{"formula": "lead dioxide", "sg": "Pnma, no. 62", "case": "Li on the Pb site, substituted fraction x = 1/8", "xc": "DFT (PBEsol)", "D(E) averaged from about 0.4 eV below to about 0.4 eV above EF [states/eV per atom]": 0.901}
{"formula": "Ti₅P₃", "sg": "P6₃/mcm, no. 193", "case": "neutral vacancy on the Ti sublattice (8-fold site), 32-atom supercell", "xc": "DFT (PBEsol)", "D(E) averaged from about 0.4 eV below to about 0.4 eV above EF [states/eV per atom]": 0.850}
{"formula": "Sc₃Ru₂Cu", "sg": "P4/mmm, no. 123", "xc": "MS-B86bl", "D(E) averaged from about 0.4 eV below to about 0.4 eV above EF [states/eV per atom]": 0.524}
{"formula": "HfTa4Si3", "sg": "I4/mcm", "xc": "DFT (PBEsol)", "D(E) averaged from about 0.4 eV below to about 0.4 eV above EF [states/eV per atom]": 0.580, "polycrystalline shear modulus in the Voigt-Reuss-Hill approximation [GPa]": 103.0, "VRH Young's modulus [GPa]": 264.6, "C11 [GPa]": 398.6, "C12 [GPa]": 140.0, "C13 [GPa]": 114.9}
{"formula": "WCrMn₄", "sg": "F4̄3m, no. 216", "xc": "TM", "D(E) averaged from about 0.4 eV below to about 0.4 eV above EF [states/eV per atom]": 1.342}
{"formula": "Ti2PdN", "sg": "R-3m", "xc": "DFT (PBEsol)", "remark": "doubtful: the average over energy may be far from the value at the Fermi level itself, and can even change the other way", "D(E) averaged from about 0.4 eV below to about 0.4 eV above EF [states/eV per atom]": 0.654}
{"formula": "SrPtGa6", "sg": "P4/mmm", "xc": "vdW-DF3-opt2", "D(E) averaged from about 0.4 eV below to about 0.4 eV above EF [states/eV per atom]": 0.306}
{"formula": "ordered Zr₀.₇₅Ti₀.₂₅N", "sg": "I4/mmm, no. 139", "xc": "DFT (r2SCAN)", "D(E) averaged from about 0.4 eV below to about 0.4 eV above EF [states/eV per atom]": 0.397}
{"formula": "Y₄ZrSi₃", "sg": "P3̄1m, no. 162", "case": "vanadium on the Zr site, substituted fraction x = 1/4", "xc": "DFT-LDA", "D(E) averaged from about 0.4 eV below to about 0.4 eV above EF [states/eV per atom]": 0.782, "spin polarisation in the vicinity of the Fermi level [%]": -3.63, "net μ_spin per cell [μB]": 1.218, "max. atomic spin moment ms [μB]": 1.305}
{"formula": "Au₄CuInSn₆", "sg": "R3, no. 146", "case": "neutral vacancy on the Au sublattice (site 4 of 4), 24-atom supercell", "xc": "DFT (PBEsol)", "D(E) averaged from about 0.4 eV below to about 0.4 eV above EF [states/eV per atom]": 0.404}
{"formula": "TiGa", "sg": "P1̄, no. 2", "case": "neutral H in an interstitial position, 32-atom supercell", "xc": "r2SCAN+SOC", "D(E) averaged from about 0.4 eV below to about 0.4 eV above EF [states/eV per atom]": 0.671}
{"formula": "calcium ruthenium trioxide", "sg": "P6₃22, no. 182", "case": "Na on the Ca site, substituted fraction x = 1/6", "xc": "TPSS", "D(E) averaged from about 0.4 eV below to about 0.4 eV above EF [states/eV per atom]": 0.559}
{"formula": "TiRhAs", "sg": "P31m, no. 157", "case": "neutral vacancy on the As sublattice (next to 6 Rh and 3 Ti), 27-atom supercell", "xc": "DFT (r2SCAN)", "D(E) averaged from about 0.4 eV below to about 0.4 eV above EF [states/eV per atom]": 0.721}
{"formula": "Ca2Au3Zn4Sn", "sg": "C222", "xc": "GAM", "D(E) averaged from about 0.4 eV below to about 0.4 eV above EF [states/eV per atom]": 0.404}
{"formula": "NiAs-type AlP", "sg": "P63/mmc", "case": "Ir substituting for Al, 2.78% Ir", "xc": "DFT-LDA", "remark": "doubtful", "D(E) averaged from about 0.4 eV below to about 0.4 eV above EF [states/eV per atom]": 0.206}
{"formula": "Y₈SiAs₄S₃", "sg": "R3̄m, no. 166", "case": "Ge on the As site (site 1 of 2), substituted fraction x = 1/8", "xc": "r2SCAN+D3(BJ)", "D(E) averaged from about 0.4 eV below to about 0.4 eV above EF [states/eV per atom]": 0.206}